rev-vdW-DF2 on r2SCAN+rVV10 geometries run on hydrogenated amorphous silicon nitride (SiN:H) with 20% H (modelled as Si44N62H26), reaction Si-N + H2O → Si-OH + H-N of one molecule with one Si-N bond, at one 1.71 Å bond picked as typical, with the attacked Si bonded to 4 N, and the leaving N to 3 Si at angles of 111° and 131° to the bond (remark: barely checked against measurements; the glass is a bond-switching model; other bonds change too; probably about 0.2 eV too low, to judge by coupled cluster on molecules; the attacked bond doesn't fully break) finished: transition state energy ETS (referenced to the free gas and pristine glass) = 1.97 eV, activation barrier ΔE‡ referenced to the molecule's most stable precursor state at the bond = 1.45 eV